First-principles data

| Formula | Case | Method | Distance from Mo to O (the 3 nearest O) [Å] | Stretching force constant between Mo and O (the 3 nearest O) [eV/Å²] | Distance from Mo to O (the 4th to 6th nearest O) [Å] | Stretching force constant between Mo and O (the 4th to 6th nearest O) [eV/Å²] |
|---|---|---|---|---|---|---|
| sapphire (alumina) | point defect $\mathrm{Mo_{Al}}$, charge +3 | PBEsol | 1.83 | 19.6 | 1.98 | 7.4 |